Simulation summary

* Sr₅In₄ (C2/m): r2SCAN meta-GGA Re(ε) at 633 nm -4.5, imaginary dielectric function ε_2(633 nm) 13
* LaScMgGa (F-43m): r2SCAN meta-GGA Re(ε) at 633 nm -0.01, imaginary dielectric function ε_2(633 nm) 27
* Co₇Ga (Fm-3m): r2SCAN meta-GGA Re(ε) at 633 nm -11, imaginary dielectric function ε_2(633 nm) 19
* RuAgZn₂ (P4/mmm): r2SCAN meta-GGA Re(ε) at 633 nm 2.3, imaginary dielectric function ε_2(633 nm) 15
* ZrTi₂Ir₃ (P4/mmm): r2SCAN meta-GGA Re(ε) at 633 nm 15, imaginary dielectric function ε_2(633 nm) 33
* Ti8CN4 (P-4m2): r2SCAN meta-GGA Re(ε) at 633 nm -2.3, imaginary dielectric function ε_2(633 nm) 19
* La₂ZnSb₄ (P-4m2): r2SCAN+rVV10 Re(ε) at 633 nm 9.2, imaginary dielectric function ε_2(633 nm) 12
* Ti₂Mn (I4/mmm): r2SCAN meta-GGA Re(ε) at 633 nm 9.5, imaginary dielectric function ε_2(633 nm) 26